DFT results

According to DFT-r2SCAN, HfZrO4 (space group Pc, No. 7) has a density of 7.965 g/cm³, a mean distance to the nearest neighbour of 2.076 Å, a lattice constant a of 5.125 Å, a lattice constant b of 5.193 Å, a lattice constant c of 5.300 Å and a β of the conventional cell of 99.41 °. According to DFT-PBE, Al3GaAs4 (space group Pm-3m) has a density of 4.935 g/cm³, a mean distance to the nearest neighbour of 2.666 Å, a lattice constant a of 5.331 Å, a mean distance from Al to its 6 nearest neighbours of 2.666 Å and a mean distance from Ga to its 6 nearest neighbours of 2.666 Å. According to PBE+D3(BJ), a 2D sheet of SnHfSe2Te2 (space group Pm, No. 6) (layer count 1) has a formation energy of -0.52 eV per atom. According to DFT-PBEsol, Cd2SeS (space group P-4m2, No. 115) has a lattice constant a of 4.219 Å and a lattice constant c of 17.84 Å. At the DFT-PBEsol level, the (001) surface of rock-salt YBi (space group Fm-3m) (15.6 Å film) shows a mean distance to the nearest neighbour of 3.077 Å, a distance between the film's outermost nuclei of 12.77 Å and a shortest distance between two atoms of 3.018 Å. At the DFT-PBE level, the (110) facet of chalcopyrite GaCuSe2 (4.0-Å-thick slab) shows an electron affinity of 3.67 eV. Measurements on GaCuSe2 (I-42d) find an electron affinity of 4 eV. At the HSE06+D3(BJ) level, the (11-20) facet of 9R-ZnS (space group R3m, No. 160) (7.5-Å-thick slab) shows an ionization energy of 6.83 eV. Experimentally, ZnS (phase not stated) has an ionisation energy of 7.5 eV. At the DFT-PBE level, a neutral H interstitial defect in GeC7 (space group P-43m, No. 215) (Ge-rich case, periodic cell with 64 atoms) shows a formation energy of 2.18 eV.